At the PBEsol+DMFT level, Pd substituting for Fe (next to 8 Fe) in Fe3Si in Fm-3m (16.7% Pd) shows a largest lasting moment of a d shell in the paramagnet of 1.345 μB and a largest instantaneous moment of a d shell of 2.119 μB.
According to HSE, the (110) surface of Sc3MnNi2 in P4/mmm (4.4 Å film) has a density of states within about 0.2 eV of the Fermi level of 0.706 states/eV per atom, a spin polarisation near the Fermi level of -17.18 % and a largest spin moment on one atom of 4.097 μB.
At the HSE level, the neutral magnesium vacancy (V_Mg) in Hf2MgC in P63/mmc (simulation box of 32 atoms) shows a density of states within about 0.4 eV of the Fermi level of 0.459 states/eV per atom.
According to r2SCAN+SOC, Sn substituting for Mg (site 1 of 2) in Ba5SrMg4 in P4/mmm (1 in 16) has a density of states within about 0.4 eV of the Fermi level of 0.990 states/eV per atom.
According to BEEF-vdW, SnNi2Zr (110) in Fm-3m (8.8 Å thick) has a work function of 4.25 eV.
According to DSH, a neutral tungsten self-interstitial (W_i) in WMnO4 in Cmcm (simulation box of 36 atoms) (remark: not the ground state) has a computed widest gap near the Fermi level of 2.919 eV, a computed gap between filled and empty levels of 2.919 eV, a net spin moment of the cell of 30 μB and a largest spin moment on one atom of 4.487 μB.
According to GGA-PBEsol, Co2WNbTi2 in I4/mmm has a bulk modulus of 207 GPa.
According to HISS, Cu2NaKTe2 (11-20) in P-3m1 (6.6 Å thick) has a computed band gap of 2.80 eV.
According to r²SCAN, calcium substituting for gallium (Ca_Ga) in ZnGaInO4 in R3m (1 of 7 replaced) (remark: doubtful: the moment doesn't fit the electron count, so bands are partly filled on this k-mesh) has a net spin moment of the cell of 0.556 μB and a largest spin moment on one atom of 0.059 μB.
According to GGA-PBEsol, tin substituting for niobium (Sn_Nb) in palmierite-type Nb2Ba3O8 (1 of 4 replaced) has a substitution energy of 7.13 eV.
According to r²SCAN, Y2RhCoC in P4/mmm has a lattice constant a of 4.942 Å and a lattice constant c of 3.533 Å.
At the HSE level, Sn6CuAu3Pd2 (10-10) in P-3m1 (3.6 Å thick) shows a work function of 4.51 eV.
According to WC, the (010) surface of CsNa2F3 in Immm (9.1 Å film) (remark: doubtful: it includes the strain energy of another functional's geometry) has a surface energy of 0.26 J/m2.
According to r²SCAN, NbScGe (001) in I4/mmm (14.8 Å thick) has a mean distance to the nearest neighbour of 2.786 Å, a distance between the film's outermost nuclei of 12.46 Å and a shortest distance between two atoms of 2.754 Å.
According to r²SCAN, a (100) film of WRh2Cu (about 8 Å thick ({110} on the underlying tetragonal axes), with Co for the outermost Cu) (remark: doubtful) has a work function of 4.92 eV.
According to LAK, ZrFePd4 in F-43m has a net moment of 0.54 μB/atom.
At the HISS level, Hf3UN4 in Pm-3m shows a density of states within about 0.4 eV of the Fermi level of 0.266 states/eV per atom, a shear modulus (Hill average) of 197.0 GPa, a Young's modulus (Hill average) of 479.1 GPa, an energy of mixing from UN and HfN in the Fm-3m structure of 76.18 meV/atom, a Poisson's ratio (Hill average) of 0.216 and a longitudinal speed of sound in a polycrystal of 6.184 km/s.
At the MACE-MPA-0 (machine-learned potential) level, the neutral oxygen vacancy (V_O) (site 5 of 8) in Zn7CdO8 in P3m1 (vs. pure elements, 64 atoms/cell) shows a defect formation energy of 4.33 eV.
At the r²SCAN level, the (110) surface of MoIr2Al in P4/mmm (4.0 Å film) shows a mean distance to the nearest neighbour of 2.565 Å, a distance between the film's outermost nuclei of 2.306 Å and a shortest distance between two atoms of 2.562 Å.
According to GGA-PBEsol, Rh5Ta4 (100) in I4/mmm (8.4 Å thick) has a density of states within about 0.2 eV of the Fermi level of 0.862 states/eV per atom.
According to v2-sregTM, a neutral carbon interstitial defect (C_i) in CuPtTi2 in P4/mmm (simulation box of 32 atoms) has a density of states within about 0.4 eV of the Fermi level of 1.033 states/eV per atom.
At the GGA-PBEsol level, the neutral titanium vacancy (V_Ti) (8-fold site) in Rh2MnTi3 in P4/mmm (vs. pure elements, 24 atoms/cell) shows a defect formation energy of 1.92 eV.
According to HSE, VTiO4 in I41md (remark: doubtful: it includes the strain energy of another functional's geometry) has an energy of formation of -2.90 eV/atom.
According to r²SCAN, InPtZr (110) in F-43m (9.0 Å thick) has a surface energy of 1.50 J/m2.